## pristine (-111) facet of m-ZrO2, surface Zr atom (bonded to 6 O, and to O of the adsorbate; 1.4 Å below the adsorbate-free surface's top heavy atom) beside reacted SiMe3(OMe) (split into C3H9Si (on O) and CH3O (on Zr)), at a coverage of 0.75/nm²
HSE06 ΔSCF on r2SCAN+rVV10 geometries results
remark: its lab check passed, but had no case like this; other products may be lower; less sure for a transition metal in a compound
Zr 3d5/2 binding energy shift relative to the substrate peak: 0.02 eV